Relaxed structures from a DFT study of Fe on Ga's site at the As core of the Lomer edge dislocation in GaAs (F-43m)

They can include metastable forms and reference structures, such as a clean host or a free molecule. Learned potentials proposed many of the starting structures, and made any amorphous part.

The defect in the dipole's cell (As280FeGa279, net moment 5 μB), relaxed in r2SCAN:
560
Lattice="19.9079 -20.1493 -2.0116 19.9108 20.1493 1.9971 0 0 16.0337" pbc="T T T"
Ga 19.942 -18.003 -0.007
As 22.038 -16.566 -0.008
As 18.063 -16.512 -0.008
Ga 24.43 -12.285 -0.009
Ga 20.438 -12.25 -0.008
Ga 16.543 -12.141 -0.006
Ga 12.629 -11.978 -0.005
As 26.51 -10.886 -0.01
As 18.53 -10.753 -0.007
As 22.451 -10.813 -0.009
As 10.612 -10.675 -0.004
As 14.636 -10.678 -0.006
Ga 8.633 -6.674 -0.003
Ga 12.597 -6.674 -0.005
Ga 16.498 -6.563 -0.006
Ga 20.369 -6.473 -0.008
Ga 24.379 -6.469 -0.01
Ga 28.469 -6.381 -0.011
Ga 32.583 -6.381 -0.012
As 10.615 -5.361 -0.004
As 6.727 -5.223 -0.003
As 14.503 -5.224 -0.005
As 18.356 -5.036 -0.007
As 22.321 -5.025 -0.007
As 26.359 -4.977 -0.01
As 34.693 -4.976 -0.012
As 30.527 -4.858 -0.011
Ga 9.399 -1.237 -0.004
Ga 11.834 -1.237 -0.004
Ga 5.552 -0.822 -0.002
Ga 15.682 -0.821 -0.006
Ga 1.538 -0.743 -0.001
Ga 19.703 -0.736 -0.004
Ga 23.752 -0.679 -0.003
Ga 37.32 -0.698 -0.013
Ga 27.823 -0.636 -0.024
Ga 33.228 -0.621 -0.012
As 19.551 -19.405 1.997
Ga 18.287 -15.096 1.996
Ga 22.254 -15.142 1.996
As 20.325 -13.674 1.996
As 24.344 -13.738 1.995
As 16.473 -13.519 1.998
Ga 18.53 -9.359 1.997
Ga 22.454 -9.367 1.995
Ga 26.5 -9.395 1.994
Ga 10.613 -9.332 2
Ga 14.626 -9.332 1.998
As 8.605 -8.015 2.001
As 12.622 -8.017 1.999
As 16.577 -7.932 1.998
As 20.471 -7.898 1.996
As 24.464 -7.93 1.995
As 28.512 -7.878 1.994
Ga 10.616 -4.029 2
Ga 6.845 -3.862 2.001
Ga 14.387 -3.863 2
Ga 18.164 -3.622 1.997
Ga 22.138 -3.591 1.996
Ga 26.227 -3.519 1.994
Ga 34.828 -3.521 1.992
Ga 30.523 -3.364 1.993
As 8.792 -2.511 2
As 12.44 -2.512 2.001
As 5.12 -2.214 2.003
As 16.112 -2.214 1.998
As 20.054 -2.146 1.997
As 24.067 -2.113 1.995
As 36.99 -2.118 1.991
As 28.229 -2.025 1.994
As 32.825 -2.025 1.992
Ga 8.181 1.909 2.002
Ga 13.055 1.909 1.999
Ga 4.049 2.098 2.003
Ga 17.191 2.098 1.997
Fe 25.07 2.131 1.999
Ga 21.228 2.171 1.996
Ga 35.91 2.208 1.99
Ga 28.754 2.665 1.994
Ga 32.238 2.687 1.992
As 10.617 3.105 2
As 6.237 3.466 2.002
As 14.999 3.466 1.999
As 19.109 3.588 1.997
As 23.123 3.658 1.995
As 26.691 3.881 1.995
As 34.266 3.934 1.992
As 30.49 4.271 1.993
Ga 8.599 7.716 2.001
Ga 12.633 7.716 2
Ga 16.71 7.865 1.998
Ga 20.7 7.903 1.996
Ga 24.595 8.008 1.995
Ga 28.508 8.169 1.994
As 10.616 9.24 2
As 14.63 9.264 1.999
As 18.686 9.338 1.998
As 22.609 9.397 1.995
As 26.502 9.471 1.995
Ga 24.644 13.587 1.995
Ga 16.764 13.68 1.999
Ga 20.773 13.674 1.997
As 18.823 15.122 1.997
As 22.786 15.112 1.996
Ga 19.947 -18.004 4.001
As 22.041 -16.566 4
As 18.07 -16.512 4.001
Ga 24.43 -12.285 3.999
Ga 20.438 -12.25 4
Ga 16.543 -12.141 4.002
Ga 12.627 -11.981 4.001
As 26.51 -10.886 3.998
As 18.53 -10.754 4.001
As 22.451 -10.813 3.999
As 10.609 -10.679 4.001
As 14.635 -10.679 4.002
Ga 8.632 -6.674 4.005
Ga 12.597 -6.675 4.003
Ga 16.498 -6.563 4.002
Ga 20.369 -6.473 4
Ga 24.379 -6.469 3.999
Ga 28.47 -6.381 3.998
Ga 32.583 -6.381 3.997
As 10.615 -5.361 4.005
As 6.727 -5.223 4.005
As 14.503 -5.224 4.004
As 18.356 -5.036 4.001
As 22.321 -5.025 3.999
As 26.359 -4.977 3.998
As 34.693 -4.976 3.996
As 30.527 -4.858 3.998
Ga 9.399 -1.237 4.004
Ga 11.834 -1.237 4.005
Ga 5.552 -0.822 4.007
Ga 15.682 -0.821 4.002
Ga 1.538 -0.742 4.008
Ga 19.703 -0.736 3.998
Ga 23.752 -0.68 3.995
Ga 37.32 -0.698 3.994
Ga 27.824 -0.637 4.013
Ga 33.228 -0.621 3.996
As 7.749 0.529 4.006
As 13.485 0.529 4.003
As 3.675 0.694 4.008
As 17.56 0.694 4.001
As 21.599 0.752 3.996
As 25.673 0.818 3.99
As 35.425 0.817 3.995
As 29.283 1.333 4
As 31.766 1.344 3.996
Ga 10.616 4.631 4.004
Ga 6.4 4.909 4.006
Ga 14.831 4.908 4.003
Ga 18.884 5.01 4.001
Ga 22.838 5.06 3.994
Ga 26.668 5.293 3.988
Ga 34.369 5.306 3.995
Ga 30.519 5.575 3.995
As 8.58 6.212 4.005
As 12.651 6.211 4.004
As 16.794 6.412 4.002
As 20.806 6.485 4.004
As 24.661 6.63 3.998
As 28.506 6.828 3.994
As 32.53 6.834 3.994
Ga 10.617 10.745 4.005
Ga 14.642 10.754 4.004
Ga 18.687 10.783 4.003
Ga 22.611 10.79 4
Ga 26.514 10.817 3.998
As 16.677 12.22 4.003
As 24.563 12.218 3.999
As 12.63 12.271 4.004
As 20.67 12.25 4.001
Ga 22.981 16.525 4.001
Ga 19.011 16.553 4.002
As 21.092 18.001 4.001
As 19.552 -19.405 6.005
Ga 18.289 -15.096 6.005
Ga 22.256 -15.142 6.004
As 20.326 -13.673 6.005
As 24.344 -13.738 6.003
As 16.475 -13.518 6.007
Ga 18.529 -9.359 6.005
Ga 22.453 -9.367 6.003
Ga 26.5 -9.396 6.003
Ga 10.611 -9.335 6.007
Ga 14.625 -9.333 6.006
As 8.606 -8.016 6.009
As 12.621 -8.019 6.006
As 16.577 -7.933 6.006
As 20.47 -7.899 6.004
As 24.464 -7.93 6.003
As 28.512 -7.879 6.002
Ga 10.615 -4.029 6.009
Ga 6.845 -3.862 6.009
Ga 14.386 -3.864 6.008
Ga 18.163 -3.622 6.004
Ga 22.134 -3.591 6
Ga 26.226 -3.523 6.004
Ga 34.829 -3.52 6
Ga 30.529 -3.368 6.005
As 8.792 -2.511 6.008
As 12.44 -2.512 6.009
As 5.12 -2.214 6.011
As 16.111 -2.215 6.006
As 20.052 -2.144 6.003
As 24.066 -2.113 6.001
As 36.99 -2.118 5.999
As 28.235 -2.037 6.011
As 32.826 -2.025 6.001
Ga 8.182 1.91 6.01
Ga 13.052 1.909 6.007
Ga 4.051 2.098 6.012
Ga 17.183 2.098 6.005
Ga 21.198 2.148 6.004
Ga 25.136 2.194 6.001
Ga 35.92 2.205 5.999
Ga 28.792 2.677 5.999
Ga 32.258 2.682 6
As 10.616 3.105 6.008
As 6.238 3.467 6.01
As 14.995 3.466 6.007
As 19.101 3.584 6.005
As 23.075 3.637 5.998
As 26.77 3.929 6
As 34.28 3.933 6
As 30.524 4.277 6.001
Ga 8.599 7.716 6.009
Ga 12.634 7.716 6.008
Ga 16.71 7.864 6.007
Ga 20.7 7.903 6.008
Ga 24.596 8.007 6.004
Ga 28.503 8.165 6
As 10.617 9.24 6.008
As 14.63 9.263 6.008
As 18.686 9.338 6.008
As 22.61 9.396 6.004
As 26.501 9.472 6.003
Ga 24.644 13.586 6.003
Ga 16.764 13.68 6.008
Ga 20.773 13.674 6.006
As 18.823 15.122 6.006
As 22.786 15.112 6.005
Ga 19.948 -18.004 8.009
As 22.042 -16.566 8.008
As 18.071 -16.512 8.009
Ga 24.43 -12.285 8.007
Ga 20.438 -12.25 8.009
Ga 16.544 -12.141 8.011
Ga 12.63 -11.979 8.012
As 26.51 -10.886 8.007
As 18.531 -10.753 8.01
As 22.452 -10.813 8.008
As 10.614 -10.675 8.013
As 14.637 -10.678 8.011
Ga 8.633 -6.675 8.014
Ga 12.595 -6.678 8.012
Ga 16.497 -6.564 8.01
Ga 20.368 -6.473 8.007
Ga 24.377 -6.47 8.007
Ga 28.47 -6.382 8.007
Ga 32.584 -6.383 8.006
As 10.615 -5.362 8.013
As 6.728 -5.224 8.014
As 14.501 -5.227 8.012
As 18.355 -5.036 8.008
As 22.32 -5.025 8.006
As 26.357 -4.979 8.007
As 34.693 -4.976 8.004
As 30.528 -4.861 8.007
Ga 9.399 -1.237 8.013
Ga 11.833 -1.238 8.013
Ga 5.552 -0.822 8.015
Ga 15.679 -0.822 8.01
Ga 1.539 -0.743 8.016
Ga 19.695 -0.741 8.009
Ga 23.731 -0.699 8.008
Ga 37.322 -0.699 8.003
Ga 27.824 -0.625 8.007
Ga 33.231 -0.622 8.005
As 7.749 0.529 8.014
As 13.483 0.529 8.011
As 3.675 0.694 8.016
As 17.557 0.694 8.009
As 21.59 0.745 8.008
As 25.627 0.814 8.012
As 35.428 0.817 8.003
As 29.283 1.342 8.006
As 31.77 1.345 8.005
Ga 10.617 4.631 8.013
Ga 6.401 4.909 8.014
Ga 14.832 4.908 8.011
Ga 18.886 5.006 8.009
Ga 22.853 5.05 8.005
Ga 26.679 5.302 8.006
Ga 34.371 5.306 8.004
Ga 30.525 5.576 8.005
As 8.581 6.212 8.013
As 12.652 6.211 8.012
As 16.796 6.41 8.011
As 20.815 6.475 8.009
As 24.666 6.629 8.007
As 28.515 6.835 8.006
As 32.534 6.837 8.004
Ga 10.617 10.744 8.013
Ga 14.643 10.753 8.012
Ga 18.687 10.782 8.012
Ga 22.612 10.789 8.008
Ga 26.514 10.817 8.008
As 16.677 12.22 8.012
As 20.671 12.249 8.009
As 24.563 12.217 8.007
As 12.631 12.271 8.012
Ga 22.981 16.525 8.009
Ga 19.011 16.554 8.01
As 21.092 18.001 8.009
As 19.552 -19.405 10.014
Ga 18.289 -15.096 10.014
Ga 22.255 -15.142 10.013
As 20.326 -13.673 10.013
As 24.344 -13.738 10.012
As 16.475 -13.518 10.015
Ga 18.53 -9.358 10.014
Ga 22.453 -9.367 10.012
Ga 26.499 -9.396 10.011
Ga 10.611 -9.336 10.02
Ga 14.625 -9.333 10.016
As 8.606 -8.016 10.018
As 12.621 -8.019 10.018
As 16.577 -7.932 10.016
As 20.471 -7.897 10.013
As 24.463 -7.931 10.011
As 28.512 -7.879 10.01
Ga 10.615 -4.029 10.017
Ga 6.845 -3.862 10.018
Ga 14.386 -3.864 10.016
Ga 18.161 -3.624 10.013
Ga 22.131 -3.596 10.012
Ga 26.223 -3.523 10.011
Ga 34.83 -3.521 10.009
Ga 30.528 -3.366 10.01
As 8.791 -2.511 10.017
As 12.44 -2.513 10.017
As 5.12 -2.214 10.019
As 16.11 -2.215 10.014
As 20.05 -2.147 10.014
As 24.061 -2.119 10.012
As 36.991 -2.118 10.007
As 28.226 -2.028 10.011
As 32.827 -2.025 10.009
Ga 8.182 1.909 10.019
Ga 13.051 1.909 10.015
Ga 4.052 2.098 10.02
Ga 17.181 2.097 10.014
Ga 21.194 2.145 10.013
Ga 25.129 2.206 10.013
Ga 35.922 2.206 10.007
Ga 28.793 2.679 10.011
Ga 32.259 2.682 10.009
As 10.616 3.105 10.017
As 6.238 3.467 10.018
As 14.994 3.466 10.015
As 19.1 3.583 10.014
As 23.07 3.637 10.013
As 26.771 3.931 10.012
As 34.281 3.933 10.009
As 30.525 4.277 10.01
Ga 8.6 7.716 10.018
Ga 12.634 7.715 10.016
Ga 16.711 7.863 10.015
Ga 20.704 7.897 10.013
Ga 24.596 8.006 10.012
Ga 28.509 8.169 10.011
As 10.617 9.24 10.017
As 14.631 9.263 10.016
As 18.689 9.335 10.015
As 22.61 9.395 10.012
As 26.503 9.47 10.012
Ga 24.645 13.586 10.012
Ga 16.764 13.68 10.015
Ga 20.774 13.673 10.014
As 18.823 15.122 10.014
As 22.786 15.112 10.013
Ga 19.947 -18.004 12.018
As 22.041 -16.566 12.017
As 18.07 -16.512 12.018
Ga 24.429 -12.285 12.016
Ga 20.437 -12.25 12.018
Ga 16.543 -12.141 12.019
Ga 12.627 -11.98 12.022
As 26.51 -10.886 12.015
As 18.53 -10.753 12.019
As 22.451 -10.813 12.016
As 10.609 -10.679 12.025
As 14.635 -10.679 12.02
Ga 8.633 -6.674 12.023
Ga 12.597 -6.674 12.021
Ga 16.498 -6.562 12.02
Ga 20.369 -6.473 12.018
Ga 24.378 -6.47 12.016
Ga 28.47 -6.382 12.014
Ga 32.584 -6.383 12.012
As 10.615 -5.361 12.021
As 6.727 -5.223 12.022
As 14.503 -5.224 12.021
As 18.356 -5.035 12.019
As 22.321 -5.024 12.019
As 26.357 -4.979 12.015
As 34.693 -4.977 12.013
As 30.528 -4.861 12.013
Ga 9.399 -1.237 12.021
Ga 11.833 -1.238 12.021
Ga 5.552 -0.822 12.023
Ga 15.679 -0.822 12.019
Ga 1.539 -0.743 12.024
Ga 19.695 -0.741 12.018
Ga 23.731 -0.699 12.017
Ga 37.322 -0.699 12.011
Ga 27.824 -0.625 12.014
Ga 33.231 -0.622 12.013
As 7.749 0.529 12.023
As 13.483 0.529 12.02
As 3.675 0.694 12.024
As 17.556 0.694 12.018
As 21.589 0.745 12.018
As 25.627 0.814 12.014
As 35.428 0.817 12.011
As 29.283 1.342 12.015
As 31.77 1.345 12.014
Ga 10.617 4.631 12.021
Ga 6.401 4.909 12.023
Ga 14.832 4.908 12.02
Ga 18.886 5.007 12.019
Ga 22.853 5.05 12.021
Ga 26.679 5.303 12.018
Ga 34.371 5.306 12.013
Ga 30.525 5.576 12.015
As 8.581 6.211 12.022
As 12.652 6.211 12.021
As 16.796 6.41 12.019
As 20.815 6.475 12.018
As 24.666 6.629 12.016
As 28.515 6.835 12.015
As 32.534 6.837 12.014
Ga 10.617 10.744 12.021
Ga 14.643 10.752 12.02
Ga 18.687 10.782 12.018
Ga 22.612 10.789 12.016
Ga 26.514 10.817 12.015
As 16.677 12.22 12.019
As 20.671 12.249 12.018
As 24.563 12.217 12.016
As 12.632 12.269 12.021
Ga 22.981 16.524 12.017
Ga 19.012 16.553 12.018
As 21.093 18.001 12.017
As 19.551 -19.405 14.022
Ga 18.287 -15.096 14.022
Ga 22.254 -15.142 14.021
As 20.325 -13.674 14.021
As 24.344 -13.738 14.02
As 16.473 -13.518 14.024
Ga 18.53 -9.359 14.023
Ga 22.453 -9.367 14.02
Ga 26.5 -9.396 14.019
Ga 10.613 -9.332 14.026
Ga 14.626 -9.332 14.024
As 8.605 -8.015 14.026
As 12.622 -8.017 14.025
As 16.577 -7.932 14.024
As 20.471 -7.898 14.022
As 24.464 -7.93 14.02
As 28.512 -7.879 14.019
Ga 10.616 -4.029 14.025
Ga 6.845 -3.862 14.026
Ga 14.387 -3.863 14.025
Ga 18.163 -3.622 14.024
Ga 22.134 -3.591 14.025
Ga 26.226 -3.522 14.018
Ga 34.829 -3.521 14.017
Ga 30.53 -3.368 14.015
As 8.792 -2.511 14.025
As 12.44 -2.512 14.026
As 5.12 -2.214 14.028
As 16.112 -2.213 14.023
As 20.053 -2.144 14.025
As 24.066 -2.112 14.025
As 36.99 -2.118 14.016
As 28.234 -2.036 14.011
As 32.827 -2.025 14.017
Ga 8.182 1.909 14.027
Ga 13.052 1.909 14.024
Ga 4.051 2.098 14.029
Ga 17.183 2.098 14.022
Ga 21.198 2.148 14.022
Ga 25.136 2.195 14.025
Ga 35.921 2.205 14.015
Ga 28.793 2.677 14.023
Ga 32.258 2.682 14.018
As 10.616 3.105 14.026
As 6.238 3.466 14.027
As 14.995 3.466 14.024
As 19.101 3.584 14.023
As 23.076 3.638 14.029
As 26.77 3.929 14.024
As 34.281 3.933 14.018
As 30.524 4.277 14.019
Ga 8.599 7.716 14.026
Ga 12.634 7.715 14.025
Ga 16.71 7.864 14.023
Ga 20.7 7.903 14.018
Ga 24.596 8.007 14.02
Ga 28.503 8.164 14.022
As 10.616 9.24 14.026
As 14.63 9.263 14.024
As 18.686 9.338 14.022
As 22.61 9.396 14.021
As 26.502 9.472 14.021
Ga 24.644 13.587 14.02
Ga 16.765 13.68 14.023
Ga 20.774 13.674 14.022
As 18.823 15.122 14.022
As 22.786 15.112 14.021
As 7.749 0.529 16.031
As 13.485 0.529 16.028
As 3.675 0.694 16.033
As 17.561 0.695 16.026
As 21.599 0.752 16.03
As 25.672 0.821 16.039
As 35.425 0.817 16.019
As 29.282 1.332 16.022
As 31.766 1.345 16.022
Ga 10.616 4.631 16.03
Ga 6.4 4.909 16.031
Ga 14.831 4.908 16.028
Ga 18.883 5.01 16.027
Ga 22.838 5.061 16.031
Ga 26.668 5.292 16.037
Ga 34.369 5.306 16.022
Ga 30.52 5.575 16.025
As 8.58 6.211 16.03
As 12.651 6.211 16.029
As 16.793 6.411 16.028
As 20.806 6.485 16.023
As 24.662 6.631 16.025
As 28.506 6.828 16.028
As 32.53 6.834 16.024
Ga 10.617 10.744 16.03
Ga 14.642 10.753 16.028
Ga 18.687 10.783 16.027
Ga 22.611 10.79 16.025
Ga 26.514 10.817 16.025
As 16.677 12.22 16.028
As 24.563 12.218 16.024
As 12.63 12.271 16.029
As 20.67 12.25 16.026
Ga 22.981 16.525 16.026
Ga 19.011 16.553 16.027
As 21.092 18.001 16.026
